Calculated properties

cubic Al2Pd [Fm-3m] by DFT-r2SCAN -> ωp 8.5 eV, root-mean-square Fermi velocity 1.14 ×10⁶ m/s, density of states at the Fermi level for both spins 0.37 per eV per atom, electron-phonon coupling parameter λep 0.42, electron–phonon transport coupling constant λtr 0.41, λtr-weighted median phonon energy 17 meV
tetragonal VFeSbO6 [P42nm] by r2SCAN+U -> root-mean-square displacement of Fe along one axis at 298 K 0.063 Å, root-mean-square displacement of V along one axis at 298 K 0.058 Å, root-mean-square displacement of Sb along one axis at 298 K 0.051 Å, root-mean-square displacement of O along one axis at 298 K 0.069 Å
monoclinic ordered ZnTe0.5Se0.5 [Cm] by r2SCAN+rVV10 -> mean vibrational wavenumber of the Zn sublattice 144 cm⁻¹, mean vibrational wavenumber of the Te sublattice 121 cm⁻¹, mean vibrational wavenumber of the Se sublattice 156 cm⁻¹
tetragonal RhInMgO4 [P4122], at 600 K by DFT-r2SCAN -> single-grain lattice thermal conductivity κl (a axis, 100 nm grain) 5.5 W m-1 K-1, lattice thermal conductivity along the b axis within a single 100 nm grain 5.5 W m-1 K-1, intragrain lattice thermal conductivity along c for a grain size of 100 nm 6.4 W m-1 K-1